Calculated properties

Compound, System, Method, Remark, Result
"CH₃CH₂I* → CH₃CHI* + H* step on iridium(111) carrying 2.5 preadsorbed N,N'-dimethylacetamidinate (Me-amd) ligands per nm²", "1.61 nm² cell, Me-amd: N,N'-dimethylacetamidinate", harmonic transition-state theory on RPBE//rev-vdW-DF2, any barrier to entering the layer is left out, "log10 of the reactive uptake coefficient at 300 °C, excluding site blocking by the layer -23.3"
SiH(CH₃)₃* dissociation to Si(CH₃)₃* + H* on Cl/Ru(0001) with 5.9 Cl atoms/nm², lateral cell area: 1.02 nm², harmonic transition-state theory on optB88-vdW//rev-vdW-DF2, "the same calculation in rev-vdW-DF2 missed its lab check on clean surfaces' barriers; any barrier to entering the layer is left out; may be too fast, as any rise to the separated fragments isn't counted", "log10 of the reactive uptake coefficient at 300 °C, excluding site blocking by the layer -0.8"
"RhCl(CO)₂(ads) → RhCl(CO)(ads) + CO(ads) on H-covered Rh(211), initial H coverage 11.2 atoms nm⁻²", lateral cell area: 1.07 nm², harmonic transition-state theory on r2SCAN+rVV10//rev-vdW-DF2, "the same calculation in rev-vdW-DF2 missed its lab check on clean surfaces' barriers; the barrier may be too high, as the path starts above the reactants' lowest state; any barrier to entering the layer is left out; the slab's lower magnetic state isn't used; may be too fast, as any rise to the separated fragments isn't counted", "log10 of the reactive uptake coefficient at 300 °C, excluding site blocking by the layer 0.0"
surface reaction TaCl₅* → TaCl₄* + Cl* on silicon-terminated TaSi₂(101̄2) precovered with 3.9 N(CH₃)₂/nm², lateral cell area: 1.53 nm², harmonic transition-state theory on RPBE//rev-vdW-DF2, "the layer rearranges into a higher form than its reference, and a lower one may exist; the barrier may be far too high, as the top wasn't joined to the reactant; no saddle, as the path falls straight to the products; may be too fast, as any rise to the separated fragments isn't counted", "log10 of the reactive uptake coefficient at 300 °C, excluding site blocking by the layer -39.0"
H elimination from Mo((CH₃)₃CN)2Cl₂* to Mo(CH₃C(CH₂)(CH₃)N)((CH₃)₃CN)Cl₂* + H* on the Si-covered (11.4 per nm²) (110) face of molybdenum, lateral cell area: 1.75 nm², harmonic transition-state theory on rev-vdW-DF2, "this method missed its lab check on clean surfaces' barriers; the surface itself rearranges; may be too fast, as any rise to the separated fragments isn't counted", log10 of the reactive sticking coefficient at 300 °C -1.4
reaction Cu(Me-amd)* → Cu* + Me-amd* on Al-terminated θ-CuAl2(001) precovered with 6.2 C2H5 per nm², "1.46 nm² cell, Me-amd: N,N'-dimethylacetamidinate", harmonic transition-state theory on RPBE//rev-vdW-DF2, "the layer has a lower arrangement that the search missed; the barrier may be far too high, as the path may not begin at the reactant's lowest pose; the saddle has no imaginary mode on a rigid slab; the surface itself rearranges; may be too fast, as any rise to the separated fragments isn't counted", "log10 of the reactive uptake coefficient at 300 °C, excluding site blocking by the layer -16.1"
the reaction IrF6* → IrF5* + F* on Si-terminated IrSi(011) (axes b < a < c) precovered with 7.6 Cl per nm², 1.57 nm² cell, harmonic transition-state theory on rev-vdW-DF2, "this method missed its lab check on clean surfaces' barriers; the barrier may be too high, as the path starts above the reactants' lowest state; the layer rearranges into a higher form than its reference, and a lower one may exist; any barrier to entering the layer is left out; the saddle is mainly another motion than the bond's breaking; may be too fast, as any rise to the separated fragments isn't counted", "log10 of the reactive uptake coefficient at 300 °C, excluding site blocking by the layer 0.0"